Computed values

ZrSeTe, two-dimensional (2D) nanosheet, two layers, parallel, Se over Se
functional: PBE+D3(BJ)
remark: doubtful
work function: 4.9 eV

HfSTe, sheet, two layers, turned 180°, Te over Te
functional: PBE+D3(BJ)
remark: doubtful
work function: 4.8 eV